| Compound | Space group | System | Method | Remark | Result |
|---|---|---|---|---|---|
| Ti₂FeIr₂PdGa₂ | P-4m2 | - | DFT-HSE06 | - | N(E) within ~0.4 eV of EF 0.321 states/eV per atom |
| Ba3NiRu2Ir3As6 | F222 | - | SOGGA | - | N(E) within ~0.4 eV of EF 0.579 states/eV per atom |
| ZrTiAg | P4/nmm | - | TM | - | N(E) within ~0.2 eV of EF 0.826 states/eV per atom |
| YAuOSe | Cmme | N_O, substituted fraction x = 1/8 | DFT-HSE06 | doubtful: it includes the strain energy of another functional's geometry | substitution energy E_sub 5.0 eV |